DFT results

crystal	case	theory	remark	Fermi level, counted upwards from the conduction band minimum, at which the ion takes two electrons and parts into a neutral O vacancy and a distant ion (charge +1) [eV]
fluorine incorporated in place of oxygen in a low-density amorphous InGaZnO4 network (mass density 5.24 g/cm³)	O site originally coordinated by two Zn at 1.86 and 1.89 Å and one In at 2.05 Å	r2SCAN meta-GGA	a learned potential made the glass; not checked against measurements; one site in one model	0.44